Calculated properties

DFT (r2SCAN) run on CuAl5 (P-3m1), under uniaxial strain of -1.5% in the [0001] direction (remark: doubtful) finished: energy relative to the unstrained cell = 2.282 meV/atom
PET-OMat-S (machine-learned potential) run on Mg2Pb (Fm-3m), +3% uniaxial strain along [001], other dimensions held finished: energy relative to the unstrained cell = 4.586 meV/atom, uniaxial stress, positive in tension = 1.684 GPa
PBE+D3(BJ) run on BiSb3SeTe5 (R3m), -1% biaxial strain in the (0001) plane finished: energy relative to the unstrained cell = 1.448 meV/atom, mean in-plane stress, positive in tension = -0.746 GPa
PET-MAD-S 1.6 (machine-learned potential) run on ordered W0.25Mo0.75 (P2/m), -3% (001) biaxial strain finished: energy relative to the unstrained cell = 32.16 meV/atom, mean in-plane stress, positive in tension = -10.90 GPa
BKS (force field) run on high quartz (silicon dioxide), uniaxial strain ∥ [0001]: +1%, transverse dimensions constant finished: energy relative to the unstrained cell = 1.007 meV/atom, uniaxial stress, positive in tension = 2.331 GPa
PET-OMAD-S (machine-learned potential) run on Zr2MoRu3Si3 (Amm2), (001)-plane biaxial strain: +1.5%, cell clamped out of plane finished: energy relative to the unstrained cell = 9.189 meV/atom, mean in-plane stress, positive in tension = 6.430 GPa
PET-OMAD-S+D3(BJ) (machine-learned potential) run on Sr2BiTaO6 (R-3), (0001)-plane biaxial strain: +3%, cell clamped out of plane finished: energy relative to the unstrained cell = 27.01 meV/atom, mean in-plane stress, positive in tension = 9.283 GPa
DFT (PBEsol) run on Al2SeS, sheet, +1% biaxial strain in its plane finished: energy relative to the unstrained cell = 1.727 meV/atom, mean in-plane stress, positive in tension = 0.975 N/m